DFT results

| compound | system | method | remark | transition level above valence band of amorphous InGa3Zn2O8 (0/-1) [eV] |
|---|---|---|---|---|
| interstitial H near the interface of amorphous HfO2 on amorphous InGa3Zn2O8 | 1.4 Å into the amorphous InGa3Zn2O8 from interface 1, bonded to 1 O at charge +1, bonded to 1 In + 1 Zn at charge -1 | HISS | one site in one model; a metastable level in HSE06; includes a wider rearrangement of the stack; the same calculation in HSE06 missed its lab check | 2.23 |